DFT-r2SCAN predicts that Pd3Ni4Ge4Si (space group I4mm) has a unit-cell edge length a of 5.273 Å, a c lattice constant of 11.86 Å, a ρ_calc of 8.791 g/cc, an average distance from each atom to its closest neighbor of 2.415 Å, a smallest first-neighbour distance of palladium of 2.397 Å and a maximum first-shell bond length around palladium of 2.768 Å. DFT-PBEsol gives ZnIn2Se4 (space group Aem2) (-2.4% equibiaxial strain in (001)) a unit-cell edge length a of 7.842 Å, a unit-cell parameter b of 7.849 Å, a c lattice constant of 11.76 Å, a ρ_calc of 5.606 g/cc, an average distance from each atom to its closest neighbor of 2.507 Å and a smallest first-neighbour distance of selenium of 2.431 Å. Measurements on unstrained ZnIn2Se4 (defect chalcopyrite, I-4) find a density of 5.44 g/cm³. DFT-PBE gives Cs2RbF3 (space group I4/mmm) a unit-cell edge length a of 4.251 Å, a c lattice constant of 18.00 Å, a ρ_calc of 4.170 g/cc, an average distance from each atom to its closest neighbor of 2.917 Å, a smallest first-neighbour distance of rubidium of 2.872 Å and a maximum first-shell bond length around rubidium of 3.006 Å. rev-vdW-DF2 gives TaNBr (space group R3m) (under 1 GPa) a unit-cell edge length a of 3.165 Å, a c lattice constant of 32.90 Å, a ρ_calc of 9.598 g/cc, an average distance from each atom to its closest neighbor of 2.385 Å and a N-site bond length averaged over the 3 nearest neighbours of 2.134 Å.